Formula	Symmetry	System	Method	Remark	Result	expt.
SrCaO2	Fd-3m	-	r²SCAN	-	net magnetic moment μ 0.0 Bohr magnetons per atom	-
BaHg2(AsO4)2	P-1	-	r²SCAN	-	shear modulus 19 GPa; Young's modulus 50 GPa	-
rubidium lead trichloride	Cmcm	-	an optimally tuned hybrid (PBE-based)	-	optimally tuned short-range exact-exchange fraction 41.6 %; Wannier spread Ω of the orbital used for tuning 1.48 Å²	-
ZrSnS3	Pnma	-	r²SCAN	-	energy relative to competing phases -18 meV/atom	-
CuAu5Se3	C2/m	-	r2SCAN+rVV10	-	heat of formation 0.0 eV atom⁻¹	-
Ca11La3Sm2O14	P4mm	-	r2SCAN0	4f moments left out	net magnetic moment μ 0.0 Bohr magnetons per atom	-
Sc2MoO5	P-1	-	r²SCAN	-	net magnetic moment μ 0.0 Bohr magnetons per atom	-
LiYF4	I41/a	-	QSGW with the vertex	-	Eg (QSGW with vertex corrections) 14.24 eV; Eg^dir (QSGW + vertex) 14.24 eV	band gap 10.0 eV (scheelite)
YCo(BO3)2	C2/c	-	r2SCAN+U	-	heat of formation -2.6 eV atom⁻¹	-
Ga3Ge2	P21/m	-	r²SCAN	-	heat of formation 0.1 eV atom⁻¹	-
Al2GeSiTe6	P1	-	r2SCAN+rVV10	-	ρ_calc 4.66 g/cm3; energy relative to competing phases 52 meV/atom; cohesive energy 3.40 eV atom⁻¹	-
Sc2Nb3Mn9Al	Imma	-	GGA-PBEsol	the magnetic order is undecided	net magnetic moment μ 0.2 Bohr magnetons per atom	-
In2WN4	P31	-	r²SCAN	-	mean atomic volume 16 Å3/atom	-
Ti2MoN4	Pnnm	-	r²SCAN	-	ρ_calc 5.62 g/cm3; energy relative to competing phases 96 meV/atom; cohesive energy 6.15 eV atom⁻¹; density of states at the Fermi level 0.07 per eV per atom	-
FeRu (0001) surface	P6_3/mmc	-	r²SCAN	-	surface energy γ 2.5 J/m^2	-
BaGa2GeTe5	P-1	-	r²SCAN	-	heat of formation -0.7 eV atom⁻¹	-
InAlN2	P3m1	no spin	r2SCAN+rVV10	-	heat of formation -0.8 eV atom⁻¹	-
TiW2Mn4B4	I4/mmm	-	r²SCAN	-	ρ_calc 9.88 g/cm3; cohesive energy 5.62 eV atom⁻¹; density of states at the Fermi level 0.548 per eV per atom	-
Cu2RuO6	P-1	-	r²SCAN	-	mean atomic volume 15 Å3/atom	-
Cu2GeSiO6	Pmma	-	r2SCAN+U	-	net magnetic moment μ 0.0 Bohr magnetons per atom	-
Sr2Th4H13	Pmm2	-	the RPA on the volume (on r2SCAN's orbitals)	-	RPA equilibrium volume 13.21 Å3/atom	-
antimony arsenide (010) surface	Pbam	-	r2SCAN+rVV10	-	surface energy γ 0.3 J/m^2	-
CaFeO(AsO4)	P212121	(120) surface	r2SCAN+U	-	surface energy γ 0.8 J/m^2	-
BiGa2O5	Pnma	-	r2SCAN+rVV10	-	mean atomic volume 12 Å3/atom	-
CsLiMg3Co8Si16O40F8	C2	-	r2SCAN+U+rVV10	-	shear modulus 29 GPa; Young's modulus 74 GPa	-
Ti3MoFe8	R3m	-	r²SCAN	-	mean atomic volume 13 Å3/atom	-
Y6RhO12	R-3	-	r²SCAN	-	shear modulus 68 GPa; Young's modulus 177 GPa	-
LaVP2	Pcca	-	r2SCAN+rVV10	-	net magnetic moment μ 0.1 Bohr magnetons per atom	-
Mn22RuB6 (22-1) surface	Cm	-	r²SCAN	-	surface energy γ 2.2 J/m^2	-
Ru2O5	C2/c	-	r²SCAN	-	bulk modulus K 170 GPa	-
potassium cyanide	C2/m	-	r²SCAN	-	computed minimum direct band gap 3.51 eV	-
MgNb2Si	Cmcm	-	r²SCAN	-	computed energy gap 0.0 eV	-